[PBEsol ΔSCF on r²SCAN+rVV10 geometries] pristine (001) facet of m-HfO2, Cl atom (bonded to Zr, and to Hf of the surface; one of 2 alike) of intact adsorbed ZrCl4, adsorbed at a surface density of 0.95 × 10¹⁴ per cm² (remark: not checked against measurements; the surface is metastable, as it has a lower form; partly dissociated, with a bond stretched by over 18%; a bond of the surface opens): Cl 2p3/2 binding energy shift relative to Cl bonded to Zr in gas-phase ZrCl4 = -1.83 eV